| compound | symmetry | case | functional | remark | result |
|---|---|---|---|---|---|
| Au2InPdSn | #156 | - | DFT-PBE | doubtful | average DOS within approximately ±0.2 eV of the Fermi level 0.323 states/eV per atom |
| Ga2AsBi | P-4m2 | at 2 GPa | DFT (LDA) | - | average DOS within approximately ±0.2 eV of the Fermi level 0.391 states/eV per atom; average Fermi velocity 10.61 10⁵ m/s |